{"formula": "absorbed moisture (a single H2O, molecular or as two -OH groups) in InGaZnO4 quenched to the amorphous state at 270 K/ps", "case": "at a site beside a void where it rests at charge 0 as two hydroxyls, with O bonded to Ga at 2.04 Å, In at 2.15 Å, In at 2.27 Å, and O bonded to Zn at 2.00 Å, In at 2.22 Å, In at 2.35 Å", "xc": "HISS", "remark": "a learned potential made the glass; not checked against measurements, and a related check on crystals missed; one site in one model", "energy as two hydroxyls less that as the whole molecule [eV]": -0.30}